[r2SCAN+SOC] BaYAgS3 in Cmcm, holes: maximum S²σ/τ at 300 K for abs(S) ≥ 100 μV/K = 8.4 ×10¹⁰ W/(m K² s)
[r2SCAN] CaHfO3 in R-3, at 600 K: lattice thermal conductivity κ_L in the a direction = 5.3 W/m·K, lattice thermal conductivity along the b axis = 5.3 W/m·K, κ_lat (c axis) = 3.8 W/m·K
[r2SCAN+SOC] Se1 Te2 in #160 (remark: The undoped crystal's own electrons and holes change the coefficient by 10 μV/K or more up to 10¹⁹ per cm³ at 600 K and up to 10²⁰ at 900 K, and the second set's often at heavier doping and lower temperature too. Those values, of which some even have their sign reversed, hang on the gap, and on giving electrons and holes the same relaxation time. r2SCAN usually makes a gap too narrow. HSE06 gives these bands a gap of 0.41 eV): carrier concentration n = p in the undoped material at 300 K = 2.4e+16 cm^-3, carrier concentration n = p in the undoped material at 600 K = 2.2e+18 cm^-3, carrier concentration n = p in the undoped material at 900 K = 1.6e+19 cm^-3
[r2SCAN] normal spinel Mg2SnO4 in Fd-3m, at 300 K: phonon thermal conductivity (κ_ph) = 28 W/m·K, lattice contribution to thermal conductivity in the isotopically pure limit = 29 W/m·K, lattice thermal conductivity at a grain size of 100 nm = 13 W/m·K, phonon thermal diffusivity = 10 mm²/s, C_V per unit volume = 2.73 MJ/(m³ K), heat-capacity-weighted anharmonic linewidth (% of frequency) = 1.1
[r2SCAN+SOC] Ir2Se3 in R-3c, holes (remark: The undoped crystal's own electrons and holes change the coefficient by 10 μV/K or more up to 10¹⁸ per cm³ at 600 K and up to 10¹⁹ at 900 K, and the second set's often at heavier doping and lower temperature too. Those values hang on the gap, and on giving electrons and holes the same relaxation time. r2SCAN usually makes a gap too narrow. HSE06 gives these bands a gap of 1.07 eV): S (600 K, doping 1e+18 cm⁻³) = 394 uV/K, S (600 K, doping 1e+19 cm⁻³) = 408 uV/K, S (600 K, doping 1e+20 cm⁻³) = 256 uV/K, S (600 K, doping 1e+21 cm⁻³) = 131 uV/K
[r2SCAN+rVV10] hafnium disulphide in #166: r.m.s. amplitude of thermal vibration of Hf along the c-axis at T = 298 K = 0.134 Å, √⟨u_⊥c²⟩ of Hf at 298 K = 0.078 Å, r.m.s. amplitude of thermal vibration of S along the c-axis at T = 298 K = 0.109 Å, √⟨u_⊥c²⟩ of S at 298 K = 0.090 Å
[r2SCAN] Ni1 S6 V3 in #2: atomic volume = 16.7 A^3/atom
[r2SCAN] In2 Pt1 Sr1 in #63: frequency of the highest phonon mode = 165 cm^-1, average phonon wavenumber = 102 cm^-1, equivalent Debye temperature for the first phonon frequency moment = 195 K, largest gap in the phonon spectrum = 0 cm^-1, zero-point vibrational energy (ZPVE) = 18.9 meV per atom, specific heat capacity at constant volume c_V (T = 298 K) = 0.190 J/(g K)
[r2SCAN and r2SCAN+rVV10] BaSr2Te3 in P-3m1: static ε_r = 10.6
[r2SCAN] O9 Sr4 Ta2 in #176 (remark: without LO-TO splitting): ω_max(Γ) = 815 cm^-1
[r2SCAN] S1 Se1 Zn2 in #160: highest polar LO phonon frequency = 333 cm^-1
[r2SCAN+rVV10] As2 In1 K2 Na1 in #72: root mean square displacement (RMSD) of K along the crystallographic a axis at 298 K = 0.157 Å, √⟨u_b²⟩ of K at 298 K = 0.145 Å, r.m.s. amplitude of thermal vibration of K along the c-axis at T = 298 K = 0.173 Å, root mean square displacement (RMSD) of Na along the crystallographic a axis at 298 K = 0.123 Å, √⟨u_b²⟩ of Na at 298 K = 0.153 Å, r.m.s. amplitude of thermal vibration of Na along the c-axis at T = 298 K = 0.133 Å
[r2SCAN] Cu2CdSnSe2S2 in Fmm2 (remark: without LO-TO splitting): ω_max(Γ) = 314 cm^-1
[r2SCAN+U] Ba2 Cr1 O4 in #62: % change in a per 1% change in cell volume = 0.18, Δb/b (%) per 1% ΔV/V = 0.38, percentage change in lattice constant c for a volume change of 1% = 0.45
[r2SCAN+rVV10] Al1 Ba3 Br1 S4 in #62: specific heat capacity at constant volume c_V (T = 298 K) = 0.321 J/(g K)
[r2SCAN+SOC] BaMg2Bi2 in P-3m1, holes (remark: The undoped crystal's own electrons and holes change the coefficient by 10 μV/K or more up to 10¹⁸ per cm³ at 600 K and up to 10¹⁹ at 900 K, and the second set's often at heavier doping and lower temperature too. Those values hang on the gap, and on giving electrons and holes the same relaxation time. r2SCAN usually makes a gap too narrow. HSE06 gives these bands a gap of 0.50 eV): S (300 K, doping 1e+18 cm⁻³) = 348 uV/K, S (300 K, doping 1e+19 cm⁻³) = 185 uV/K, S (300 K, doping 1e+20 cm⁻³) = 66 uV/K